| Crystal | Space group | System | Method | Remark | Result |
|---|---|---|---|---|---|
| amorphous indium-zinc oxide (1:3 In:Zn) | - | O atom (neighbours In at 2.08 Å (which has 5 O), Zn at 2.12 Å (5 O), Zn at 2.15 Å (4 O), In at 2.21 Å (5 O); 2.87 Å from the defect) at an O vacancy (charge +2; the missing O was bonded to 2 In and 2 Zn; nearest metals In at 1.6 Å, Zn at 2.8 Å, In at 2.8 Å, Zn at 3.2 Å and Zn at 3.2 Å) | r²SCAN with a full core hole | such values missed their lab check; a learned potential made the glass; includes a lasting rearrangement of the glass | shift of the onset of the O K-edge absorption (relative to the same atom without the defect) -0.57 eV; shift of the centroid of the O K-edge absorption (relative to the same atom without the defect) -0.08 eV |
| ZrO2 | Pca21 | B on Zr's site | DFT-r2SCAN | - | distance from the B atom to its nearest neighbour, O (charge +3) 1.37 Å; displacement of the B atom from the lattice site (charge +3) 1.21 Å; distance from the B atom to its nearest neighbour, O (charge +2) 1.44 Å; displacement of the B atom from the lattice site (charge +2) 1.11 Å; distance from the B atom to its nearest neighbour, O (charge -1) 1.37 Å; displacement of the B atom from the lattice site (charge -1) 1.25 Å |
| gaseous SbH(SiH3) | - | name: hydrido(silyl)antimony | ωB97M-V//ωB97X-D3(BJ) | not checked against measurements | adiabatic electron affinity 1.72 eV |
| gaseous La(OH)⁻ | - | doublet, anion of: hydroxolanthanum | ωB97X-D3(BJ) | - | Hirshfeld charge on the La atom -0.62 e; Hirshfeld charge on the hydroxo ligand -0.38 e; Hirshfeld spin population on the La atom 0.99; Hirshfeld spin population on the hydroxo ligand 0.01 |
| H$_{2}$O on the (101) surface of α-cristobalite SiO$_{2}$ carrying 4.9 Cl atoms per nm² | - | molecularly adsorbed at 0.61 per nm² | rev-vdW-DF2//r²SCAN+rVV10 | not checked against measurements | adsorption energy (negative if bound) -0.20 eV |
| dual cation-doped m-Hf$_{0.5}$Zr$_{0.5}$O$_{2}$ (P21/c) with Y on 6.25% and Ge on 3.12% of cation sites and charge-compensating vacancies on 1.56% of O sites | - | cell and ions relaxed to zero stress, single Zr$_{15}$Hf$_{14}$Y$_{2}$GeO$_{63}$ SQS cell | HSE06 on r²SCAN+rVV10 geometries | not checked against measurements | theoretical band gap (counting any defect levels) 5.31 eV |
| adsorbed XeF$_{2}$ on clean Pnma NiSi(010), with b the shortest cell edge | - | coverage 0.89 per nm², reacted: split into Xe (on Ni) and 2 × F (on Si), 2 Xe-F bonds opened | r²SCAN+rVV10 | not checked against measurements; the thin slab distorts; the surface is metastable, as it has a lower form | reactive adsorption energy from the gas (negative if exothermic) -8.28 eV |
| Co (cobalt metal) | #194 | self-supporting film (orientation (11$\bar{2}$0), thickness 0.49 nm), 4-layer slab | r²SCAN on rescaled PBEsol geometries | - | largest atomic magnetic moment 2.02 μB; lowest atomic magnetic moment (negative if opposed to the largest) 1.82 μB; net sum of the atomic magnetic moments (per 8-atom cell) 15.36 μB |
| amorphous InGaZnO4 (cooled at 270 K/ps) | - | O atom (of a hydroxyl; neighbours Ga at 1.85 Å (which has 4 O), Ga at 1.99 Å (5 O); H at 0.982 Å; 0.98 Å from the defect) at interstitial H (charge +1; as a hydroxyl; nearest metals Ga at 2.3 Å, Zn at 2.5 Å, Zn at 2.6 Å, Ga at 2.6 Å and Zn at 2.8 Å) | HSE06 on r²SCAN geometries | such values missed their lab check; a learned potential made the glass; includes a lasting rearrangement of the glass | quadrupole coupling C_Q of ¹⁷O 6.54 MHz; field-gradient asymmetry η 0.51 |
| substitutional H on an O site in amorphous indium zinc oxide (In/Zn = 5/1) | - | sample size 12 (sites that can act as electron traps), Fermi level at E$_{C}$ | DD-PBE0 | a learned potential made the glass; not checked against measurements | share of sites whose stable charge is +1 100 % |
| wurtzite zinc(II) oxide | #186 | complex of copper on the zinc site and an interstitial hydrogen atom, charge +1, spin 1/2, about Cs symmetry, nucleus: Zn with 4 O at 1.97 to 2.02 Å, 3.56 Å from the atom with the most spin | DD-PBE0 on HSE06 geometries | - | quadrupole coupling eQVzz/h of ⁶⁷Zn 6.63 MHz; net spin on the atom (in its Voronoi cell) 0.005 electrons |
| a-Si:H with 10 at.% H (H$_{12}$Si$_{108}$ model) | - | one CO2 molecule, static geometry at the minimum-energy site of one simulation cell, centre 2.11 Å from the closest atom of the guest-free glass, closest contact O···H = 2.26 Å | r²SCAN+rVV10 | a learned potential made the glass; for the intact gas, which may also react with the glass | harmonic wavenumber of the guest with the glass held still (highest mode) 2390 cm-1; harmonic wavenumber of the guest with the glass held still (2nd highest mode) 1350 cm-1; harmonic wavenumber of the guest with the glass held still (3rd highest mode) 590 cm-1; harmonic wavenumber of the guest with the glass held still (4th highest mode) 560 cm-1; harmonic wavenumber of the guest with the glass held still (5th highest mode) 180 cm-1; harmonic wavenumber of the guest with the glass held still (6th highest mode) 160 cm-1 |
| In$_{2}$O$_{3}$ with an amorphous structure | - | In atom (bonded to 5 O; to 4 O without the defect; 3.29 Å from the defect) at interstitial H (charge +1; as a hydroxyl; nearest metals In at 2.6 Å, In at 2.8 Å, In at 2.9 Å, In at 3.2 Å and In at 3.3 Å) | DFT-r2SCAN | not checked against measurements; a learned potential made the glass; without the cell's charged background, about 0.2 eV higher per unit of positive charge; with the core hole its sign may differ | initial-state In 1s binding-energy shift (relative to its element's mean in the defect-free film) 0.38 eV; initial-state In 1s binding-energy shift (relative to the same atom without the defect) 0.02 eV |
| reaction MoH2Cp2(g) + 20 N2O(g) → Mo(s) + 10 CO2(g) + 6 H2(g) + 20 N2(g) | - | - | ωB97M(2) with measured sublimation enthalpies | the same calculation in ωB97M-V missed its lab check | reaction enthalpy at 298 K -60.31 eV |
| the gas-phase reaction CHCF → CHC + F | - | - | CCSD(T)//PBE0-D3(BJ) | not checked against measurements | reaction enthalpy at 298 K 534.9 kJ/mol |
| wurtzite AlN with Mg on 12.5% of the cation sites and Zr on 12.5% of the cation sites, with the dopants filling adjacent basal planes in turn | - | stress-free, Al36Mg6Zr6N48 cell | r²SCAN+rVV10 | - | effective coordination number of Mg 3.9; mean bond length of Mg 2.015 Å; effective coordination number of Al 4.0; mean bond length of Al 1.911 Å; effective coordination number of Zr 3.8; mean bond length of Zr 2.023 Å |